Crystal  Case  Theory  Remark  Bader charge of the Ga atom [e]  Total Bader charge of the ligands [e]  Outward displacement of the Ga atom [Å]  Length of the Ga atom's shortest bond to the surface [Å]  Number of the Ga atom's remaining bonds to the surface
GaN(0001) with Cl:Ga(top) = 3:4  top Ga atom (originally bonded to 3 N and 2 Cl) carrying 2 CH3 (the surface has 2 Cl fewer), in-plane supercell area: 1.05 nm2  r²SCAN+rVV10  a state may be metastable; the polar slab has an unscreened field  1.37  -0.67  3.22  2.44  2